Simulation summary

Crystal	Space group	Theory	Work function [eV]
Sc₂Ge₃(010)	No. 71	r2SCAN	4.5